formula & case & functional & remark & max. stable charge state q [e] \\
\hline
orthorhombic antimony selenide & Pd$_{\mathrm{i}}$ & DD-RSH-CAM & a lower state may be missing; a charge may not be stable; a further charge may be stable; this method missed its lab check & 4 \\